DFT results

| Formula | Case | Method | Remark | Result |
|---|---|---|---|---|
| a-In-Ga-Zn-O (In:Ga:Zn = 4:2:3) containing an F_i defect | - | HISS | a learned potential made the glass; not checked against measurements; a lower hop is often missed; one hop doesn't show how mobile it is | standard deviation over sites of the lowest single-hop barrier for F migration, charge -1 0.64 eV |
| α-In₂Se₃-type In₂S₃ bilayer with the fourfold sides facing outward, sliding AbBcA BaCcB → AbBcA CbAaC | P = 4 GPa along the layer normal, ABC notation starting at the bottom, uppercase for anion sites | optB86b-vdW | not checked against measurements; a layer's own planes slip at some shifts, so it may keep its form only by symmetry | unit-cell parameter frozen at the single-layer value 3.882 angstrom; electrostatic potential step change (top − bottom, in vacuum) -50.0 mV; out-of-plane 2D switchable polarisation (magnitude of ΔPz/2) 0.221 pC/m |
| monoclinic gallium oxide | Sn-Ca pair (Sn(Ga)–Ca(Ga)), charge 0, on the Ga site with 6 O at 1.94 to 2.07 Å, atom: Ca with 6 O at 2.14 to 2.35 Å, part of the defect | HSE06 ΔSCF on r2SCAN geometries | such values missed their lab check, which had only other elements | Ca 2p binding energy minus that of calcium substituting for gallium in charge state -1 0.45 eV |
| C on O's site with added F near the interface of amorphous SiO2 on amorphous InGaZnO4 | 5.4 Å into the amorphous InGaZnO4 from interface 1 | HSE | one site in one model; one charge is only metastable; the glass itself may hold the carrier; includes a wider rearrangement of the stack; an unsure charge correction; this method missed its lab check | trap energy ET − EV for the +5/+3 transition, with respect to the a-InGaZnO₄ valence band 2.89 eV |
| surface-fluorinated (1̄11)-oriented monoclinic HfO₂ (fluorine areal density 18.3 nm⁻²) | Co atom (bonded to 7 C) of intact adsorbed CoCp(CO)2, θ = 0.76 nm⁻² | r2SCAN ΔSCF on r2SCAN+rVV10 geometries | its lab check passed, but had no case like this; the surface is metastable, as it has a lower form; its calibration, in a metal, may not carry over; a bond of the surface opens; less sure for a transition metal in a compound | EB(Co 2p3/2) (adsorbate-free surface E_vac = 0, calibrated to one experimental line) 786.90 eV |
| an extra Co atom in amorphous ZrSiO4 | mean over cells' lowest sites | r2SCAN+rVV10 on r2SCAN geometries | not checked against measurements; a learned potential made the glass; charge or spin leaves the guest in some cells | (0/+1) thermodynamic transition level above the valence band edge 3.48 eV; (-1/0) thermodynamic transition level above the valence band edge 3.98 eV |
| wurtzite AlN with 8.33% Ca and 8.33% Zr on the cation sublattice | (0001) film with εxx = εyy = +3% in the film plane, one Al₄₀Ca₄Zr₄N₄₈ SQS supercell, all dipoles reversed together via the layered hexagonal structure | GGA-PBEsol | not checked against measurements | polarisation switching barrier 144.5 meV per formula unit; total energy change on polarization reversal with the dopant configuration frozen 8.4 meV per formula unit; switched charge density along c divided by two (Ps) 103.0 μC cm⁻² |
| clean Ru(0001) surface | band of the rock of CH3 bonded to N (mixed with the antisymmetric N-C stretch of CH3 bonded to N; the 3rd highest in wavenumber of 3 such; 2 modes per cell) at the reacting site before the step NMe2* + H* → HNMe2 (earlier: HNMe2 dissociates at a bond to H), 1.0 nm² surface cell | r2SCAN+rVV10 | such values missed their lab check in r2SCAN+rVV10 | intensity-weighted band center in the harmonic approximation 1052 cm⁻¹; harmonic frequency ω of the deuterated analog (D for H) 818 cm⁻¹ |
| GaF₃(011̄2) at its fivefold site | reaction Ga(NH2)* + 2 F* → Ga vacancy + GaF2(NH2)(g) at a top Ga atom (originally bonded to 5 F), 2.01 nm² supercell | RPBE//r2SCAN+rVV10 | not checked against measurements | desorption energy of the etching product 2.83 eV |
| amorphous GaZnO_x (Ga/Zn = 5/1) | O atom (of a hydroxyl; neighbours Ga at 1.95 Å (which has 4 O), Ga at 1.99 Å (5 O); H at 0.977 Å; 0.98 Å from the defect) at interstitial H (charge +1; as a hydroxyl; nearest metals Ga at 2.5 Å, Ga at 2.5 Å, Zn at 2.6 Å, Zn at 2.9 Å and Ga at 3.1 Å), 1 eV line broadening, absolute energy scale set by the measured peak of ZnO | r2SCAN with a full core hole | such values missed their lab check; a learned potential made the glass | O K-edge absorption threshold (taken at a cross-section of 0.25 Mb) 534.05 eV; O K-edge absorption centroid position in the 528–548 eV window 539.30 eV; position of the 1st of 3 absorption peaks at the O K edge 535.8 eV; O K-edge absorption peak energy (2nd of 3 peaks) 537.6 eV; O K-edge absorption peak energy (3rd of 3 peaks) 539.0 eV |
| (100)-oriented Si₀.₅Ge₀.₅ (2×1 reconstruction, starting termination of one H per dimer atom, subsequent HCl uptake of 4.9 nm⁻²) | recoil ejection of SiHCl2 from the surface, 1.22 nm² cell, 0 K, initial velocity along the outward normal given to the whole SiHCl₂ unit, which is anchored by 1 Si-Ge bond and whose Si sits 2.42 Å below the top atom | r²SCAN | - | d(Si–Ge) for the bond to the surface before the kick 2.44 angstrom; intra-group Si-H bond length in the unkicked structure 1.47 angstrom; mean r(Si-Cl) in the group before the kick 2.05 angstrom; net Bader charge on the group before the kick -0.01 e |
| initially clean Ge(100)-p(2×2) with buckled dimers after adsorption of 6.3 S atoms per nm² | 1.28 nm² supercell | HSE06//r2SCAN+rVV10 | a rebuilt layer, which a real surface needn't reach; r2SCAN+rVV10 missed its lab check on level shifts | E_VBM − E_vac for the upper half of the slab -5.75 eV; conduction band minimum of the slab's upper half relative to vacuum -4.95 eV |
| B interstitial at the coincidence-site interface between θ-CuAl₂(001) (Al-terminated) and WC-type TaN(0001) (Ta-terminated) | interfacial solute density of one atom per 1.08 nm², 3:15 surface cells in coincidence at 15°, TaN side strained by 0.1% and -3.7% | GGA-PBEsol | not checked against measurements; an idealized interface, with no sites tried inside the TaN | ΔE_seg for the preferred segregation site, vs an interstitial site in bulk CuAl₂ (<0 = bound) -0.69 eV |
| non-crystalline In–Ga–Zn oxide with [In]:[Ga]:[Zn] = 3:1:2 | O atom (bonded to 1 In, 2 Ga and 1 Zn; 3.99 Å from the defect) at interstitial H (charge +1; as a hydroxyl; nearest metals In at 2.4 Å, In at 2.4 Å, Ga at 2.4 Å, Zn at 2.6 Å and Zn at 3.2 Å) | r²SCAN | such values missed their lab check; a learned potential made the glass | ¹⁷O QCC (C_Q) -2.80 MHz; EFG asymmetry parameter η 0.56 |
| the reaction Zr(C2H4)Cl3* → ZrCl3* + C2H4* on Al-terminated D023-ZrAl3(110) | - | rev-vdW-DF2 | this method puts whole depositions too far uphill | reaction energy for separately adsorbed reactants and products 0.56 eV |
| post-reactive complex for Ta(CH₃)Cl₄ + Al(CH₃)₃ → Ta(CH₃)₂Cl₃ + Al(CH₃)₂Cl (ligand exchange, gas phase) | S = 0 | PBE0-D3(BJ)//ωB97X-D3(BJ) | not checked against measurements | H_rel (298 K, separated reactants as zero) -92.8 kJ/mol |